Calculated properties

With ωB97M-V//ωB97X-D3(BJ), we obtain for the gas-phase dissociative ionization e⁻ + CuCp(NCMe) → Cu(NCMe)⁺ + Cp + 2 e⁻ (NCMe: acetonitrile) (remark: not checked against measurements) a reaction threshold energy from thermochemistry at 0 K of 8.81 eV.